First-principles data

- Mo(C2H4)Cp2Cl adsorbed on Mo(110): rev-vdW-DF2 (remark: some starts fell apart, so it may be short-lived) shortest bond from adsorbate Mo to surface Mo 2.49 Å, shortest bond from adsorbate C to surface Mo 2.15 Å, shortest bond from adsorbate H to surface Mo 2.11 Å, shortest bond from adsorbate Cl to surface Mo 2.60 Å, longest Mo-C bond length within the adsorbate 2.52 Å, longest C-C bond length within the adsorbate 1.52 Å